Calculated properties

ωB97X-D3(BJ) run on gaseous Nb(NtBu)Br3⁺, doublet, cation of: tribromo(tert-butylimido)niobium finished: largest Br-Nb-N angle = 107 degrees